DFT results

| formula | space group | theory | result |
|---|---|---|---|
| monoclinic CeRbSi2O6 | #15 | r2SCAN+U shifted to the HSE06 gap | n(0) 1.65; ε_inf 2.72; refractive index at 589 nm 1.66; Δn (long-wavelength limit) 0.045; Δn(589 nm) 0.048; Abbe coefficient 72 |
| triclinic TiSrCsBr6 | #1 | r2SCAN+U+rVV10 shifted to the HSE06 gap | n(0) 1.87; ε_inf 3.50; refractive index at 589 nm 1.93; Δn (long-wavelength limit) 0.049; Δn(589 nm) 0.060; direct absorption onset at α = 1 μm⁻¹ 2.82 eV |
| rhombohedral SnIn3K3S8 | #166 | r2SCAN+rVV10 shifted to the HSE06 gap | n(0) 2.27; ε_inf 5.15; refractive index at 589 nm 2.38; Δn (long-wavelength limit) 0.116; Δn(589 nm) 0.147; direct absorption onset at α = 1 μm⁻¹ 2.94 eV |
| tetragonal In2LiAsSe2 | #119 | r2SCAN+rVV10 shifted to the HSE06 gap | n(0) 2.67; ε_inf 7.13; refractive index at 589 nm 2.97; Δn (long-wavelength limit) 0.028; Δn(589 nm) 0.007; direct absorption onset at α = 1 μm⁻¹ 1.52 eV |